Crystal, System, Functional, Remark, Minimum Ga–O bond length [Å], Longest Ga–O bond length [Å], r(Ga_surf–N_ads) [Å]
amorphous InGaZnO4 with 6.9 OH per nm², "surface Ga atom (bonded to 4 O, and to N of the adsorbate; 1.0 Å below the adsorbate-free surface's top heavy atom) beside intact adsorbed SiH3(NMe2), coverage 0.86 per nm²", r2SCAN+rVV10, "one small patch, and a learned potential made the glass; the surface is metastable, as it has a lower form; partly dissociated, with a bond stretched by over 18%", 1.84, 2.11, 1.95